Computed values

C<sub>12</sub>H<sub>44</sub>Cl<sub>6</sub>N<sub>6</sub>O<sub>4</sub> in P-1 by r2SCAN+rVV10 => heat of formation -0.47 eV per atom
Mg8Pt2Cu in Immm by r2SCAN meta-GGA => heat of formation -0.42 eV per atom
KNiPaO4 in Imma by r2SCAN+U => heat of formation -2.59 eV per atom
ScMg<sub>2</sub>Ag<sub>8</sub> in C2/m by r2SCAN meta-GGA => heat of formation -0.15 eV per atom
La<sub>4</sub>Ni<sub>5</sub>Cu<sub>2</sub> in P2/m by r2SCAN meta-GGA => heat of formation -0.21 eV per atom
Sr<sub>2</sub>ZnZrSe<sub>5</sub> in Cmc2<sub>1</sub> by r2SCAN+rVV10 => heat of formation -1.75 eV per atom
Ca<sub>2</sub>MgIn<sub>2</sub> in P4/mbm by r2SCAN meta-GGA => heat of formation -0.42 eV per atom
DyH2 in Fm-3m by r2SCAN meta-GGA => heat of formation -0.81 eV per atom [measured: formation enthalpy = -52.7 kcal/mol (from dissociation pressures)]
Au<sub>4</sub>ZnAl in C2/c by r2SCAN meta-GGA => heat of formation -0.20 eV per atom
Rb<sub>2</sub>PaCl<sub>7</sub> in C2/c by r2SCAN+rVV10 => heat of formation -2.27 eV per atom
EuSe in Pm-3m by r2SCAN+rVV10 => heat of formation -2.07 eV per atom [measured: EuSe (rock-salt, Fm-3m): formation enthalpy = -392.4 kJ/mol (298 K)]
Ti3Ag2In3 in Immm by r2SCAN meta-GGA => heat of formation -0.15 eV per atom
Sc<sub>3</sub>Mg<sub>2</sub>Zr<sub>3</sub> in Immm by r2SCAN meta-GGA => heat of formation 0.01 eV per atom
C<sub>9</sub>H<sub>12</sub>Cl<sub>2</sub>N<sub>4</sub> in P-1 by r2SCAN+rVV10 => heat of formation -0.17 eV per atom
Nb<sub>4</sub>Cr<sub>2</sub>Ge<sub>3</sub>C<sub>3</sub> in C2/c by r2SCAN meta-GGA => heat of formation -0.39 eV per atom
CaGdON in P4/mmm by r2SCAN meta-GGA => heat of formation -2.45 eV per atom